{"compound": "rhombohedral Ca4Pt2Cu", "space_group": "R-3m, #166", "method": "r²SCAN", "DOS at E_F with SOC [per eV per atom]": 0.43, "SOC-corrected cohesive energy [eV per atom]": 3.83}